According to r²SCAN+rVV10, In-doped wurtzite AlN with In on 33.3% of cation sites (zero pressure, one Al32In16N48 SQS, single-domain state) (remark: this method missed its lab check) has a piezoelectric constant d33 of 5.5 pm/V, a piezoelectric constant d31 of -2.6 pm/V, a piezoelectric constant d15 of -4.4 pm/V and a piezoelectric constant d33,f of a clamped film (along c) of 3.93 pm/V.
According to r²SCAN+rVV10, B-doped wurtzite AlN (8.33% of cations replaced), dopants in full columns along [0001] (Al44B4N48 supercell, zero stress, monodomain) (remark: this method missed its lab check) has a piezoelectric constant d33 of 4.9 pm/V, a piezoelectric constant d31 of -1.9 pm/V, a piezoelectric constant d15 of -1.8 pm/V and a piezoelectric constant d33,f of a clamped film (along c) of 3.78 pm/V.
At the GGA-PBEsol level, polar orthorhombic (Pca21) ZrO2 with Ge on 9.38% of the cation sites (stress-free, one quasi-random Zr29Ge3O64 cell, single domain, axis 1 the long one and 3 along the polarization as counted from fluorite) (remark: not checked against measurements; uncertain, as one strain is very soft) shows a piezoelectric constant d33 of -2.4 pm/V, a piezoelectric constant d31 of -5.3 pm/V, a piezoelectric constant d32 of -3.1 pm/V, a piezoelectric constant d15 of -9.9 pm/V and a piezoelectric constant d24 of 20.7 pm/V.
At the r²SCAN+rVV10 level, wurtzite AlN with B on 8.33% of the cation sites and Y on 8.33% of the cation sites (stress-free, one quasi-random Al40B4Y4N48 cell, single domain) (remark: this method missed its lab check) shows a piezoelectric constant d33 of 7.4 pm/V, a piezoelectric constant d31 of -2.9 pm/V, a piezoelectric constant d15 of -3.3 pm/V and a piezoelectric constant d33,f of a clamped film (along c) of 5.24 pm/V.
According to DFT-LDA, Ti-substituted wurtzite Zn0.67Mg0.33O (cation-site fraction 2.08%) with compensating cation vacancies (cation-site fraction 2.08%) (zero pressure, one Zn30Mg16TiO48 SQS, single-domain state) (remark: the same calculation in r2SCAN+rVV10 missed its lab check) has a piezoelectric constant d33 of 17.9 pm/V, a piezoelectric constant d31 of -7.7 pm/V, a piezoelectric constant d15 of -11.1 pm/V and a piezoelectric constant d33,f of a clamped film (along c) of 8.66 pm/V.
According to DFT-LDA, polar orthorhombic (Pca21) HfO2 with Yb on 12.5% of the cation sites and compensating vacancies on 3.12% of the O sites (stress-free, one quasi-random Hf28Yb4O62 cell, single domain, axis 1 the long one and 3 along the polarization as counted from fluorite) (remark: not checked against measurements) has a piezoelectric constant d33 of -1.7 pm/V, a piezoelectric constant d31 of 3.6 pm/V, a piezoelectric constant d32 of -3.3 pm/V, a piezoelectric constant d15 of 5.4 pm/V, a piezoelectric constant d24 of 10.9 pm/V and a piezoelectric constant d33,f of a clamped film (along c) of -1.68 pm/V.
According to HSE06 hybrid DFT, Ca-substituted wurtzite AlN, 12.5% on cation sites, with 4.17% of N sites vacant to compensate (zero pressure, one Al42Ca6N46 SQS, single-domain state) (remark: the same calculation in r2SCAN+rVV10 missed its lab check) has a piezoelectric constant d33 of 8.7 pm/V, a piezoelectric constant d31 of -3.7 pm/V, a piezoelectric constant d15 of -4.2 pm/V and a piezoelectric constant d33,f of a clamped film (along c) of 6.02 pm/V.
According to DFT-LDA, Sc-doped wurtzite AlN with Sc on 29.2% of cation sites (zero pressure, one Al34Sc14N48 SQS, single-domain state) has a piezoelectric constant d33 of 23.0 pm/V, a piezoelectric constant d31 of -8.4 pm/V, a piezoelectric constant d15 of -2.8 pm/V and a piezoelectric constant d33,f of a clamped film (along c) of 12.08 pm/V.
According to r2SCAN meta-GGA, charge-compensated wurtzite Al0.83Sc0.17N with 2.08% of the cation sites and 2.08% of the N sites vacant (zero pressure, one Al39Sc8N47 SQS, single-domain state) has a piezoelectric constant d33 of 11.5 pm/V, a piezoelectric constant d31 of -4.0 pm/V, a piezoelectric constant d15 of -2.6 pm/V and a piezoelectric constant d33,f of a clamped film (along c) of 7.92 pm/V.
At the GGA-PBEsol level, Pca2₁ ZrO2 with Ce on 6.25% of cation sites, the dopants filling neighbouring cation planes one after another along b (cell and ions relaxed to zero stress, Zr30Ce2O64 cell, single-domain state, 1 along the long axis, 3 along P measured from the fluorite phase) (remark: not checked against measurements) shows a piezoelectric constant d33 of -3.3 pm/V, a piezoelectric constant d31 of -1.9 pm/V, a piezoelectric constant d32 of -3.1 pm/V, a piezoelectric constant d15 of -2.7 pm/V, a piezoelectric constant d24 of 9.8 pm/V and a piezoelectric constant d33,f of a clamped film (along c) of -5.00 pm/V.
According to DFT-LDA, O-doped wurtzite Ga0.75Sc0.25N with O on 6.25% of anion sites and charge-compensating vacancies on 2.08% of cation sites (zero pressure, one Ga35Sc12N45O3 SQS, single-domain state) (remark: the same calculation in r2SCAN+rVV10 missed its lab check) has a piezoelectric constant d33 of 10.8 pm/V, a piezoelectric constant d31 of -4.5 pm/V, a piezoelectric constant d15 of -4.1 pm/V and a piezoelectric constant d33,f of a clamped film (along c) of 6.40 pm/V.
According to DFT-LDA, charge-compensated wurtzite Ga0.75Sc0.25N with 4.17% of the cation sites and 4.17% of the N sites vacant (zero pressure, one Ga34Sc12N46 SQS, single-domain state) (remark: the same calculation in r2SCAN+rVV10 missed its lab check) has a piezoelectric constant d33 of 6.7 pm/V, a piezoelectric constant d31 of -4.4 pm/V, a piezoelectric constant d15 of -9.4 pm/V and a piezoelectric constant d33,f of a clamped film (along c) of 3.49 pm/V.
According to r²SCAN+rVV10, wurtzite ZnO with Ca on 16.7% of the cation sites (stress-free, one quasi-random Zn40Ca8O48 cell, single domain) (remark: this method missed its lab check) has a piezoelectric constant d33 of 28.1 pm/V, a piezoelectric constant d31 of -12.2 pm/V, a piezoelectric constant d15 of -13.6 pm/V and a piezoelectric constant d33,f of a clamped film (along c) of 10.65 pm/V.
At the r2SCAN meta-GGA level, polar orthorhombic (Pca21) Hf0.5Zr0.5O2 with In on 12.5% of the cation sites and compensating vacancies on 3.12% of the O sites (stress-free, one quasi-random Hf14Zr14In4O62 cell, single domain, axis 1 the long one and 3 along the polarization as counted from fluorite) (remark: not checked against measurements; functionals disagree widely) shows a piezoelectric constant d33 of 0.0 pm/V and a piezoelectric constant d33,f of a clamped film (along c) of -1.54 pm/V.
According to r²SCAN+rVV10, polar orthorhombic ZrO2 (space group 29) with cation-site Yb at 6.25% and compensating O vacancies on 1.56% of the O sublattice (zero stress, single Zr30Yb2O63 SQS, single domain, axis 1 ∥ long axis, axis 3 ∥ P (fluorite reference)) (remark: not checked against measurements) has a piezoelectric constant d33 of -2.4 pm/V, a piezoelectric constant d31 of -1.3 pm/V, a piezoelectric constant d32 of -3.4 pm/V, a piezoelectric constant d15 of -2.1 pm/V, a piezoelectric constant d24 of 8.7 pm/V and a piezoelectric constant d33,f of a clamped film (along c) of -3.90 pm/V.
At the GGA-PBEsol level, polar orthorhombic HfO2 (space group 29) with cation-site In at 6.25% and compensating O vacancies on 1.56% of the O sublattice (zero stress, single Hf30In2O63 SQS, single domain, axis 1 ∥ long axis, axis 3 ∥ P (fluorite reference)) (remark: not checked against measurements) shows a piezoelectric constant d33 of -1.6 pm/V, a piezoelectric constant d31 of -2.5 pm/V, a piezoelectric constant d32 of -1.5 pm/V, a piezoelectric constant d15 of -1.7 pm/V, a piezoelectric constant d24 of 7.5 pm/V and a piezoelectric constant d33,f of a clamped film (along c) of -2.95 pm/V.